DFT results

the gas-phase protolysis Rh(Me-amd)(CO)2 + HI → RhI(CO)2 + HMe-amd (HMe-amd: N,N'-dimethylacetamidine, Me-amd: N,N'-dimethylacetamidinate) was studied in ωB97X-D3(BJ), where its Rh-I bond length in the first product (bond formed by the reaction) equals 2.53 angstrom, its Mayer bond order between the newly bonded Rh and I atoms in the first product equals 0.92, its q_Hirshfeld(Rh) in product 1 equals 0.21 e, its length of the newly formed H–N bond in the second product equals 1.00 angstrom and its H–N Mayer bond order in the second product (new bond) equals 0.97.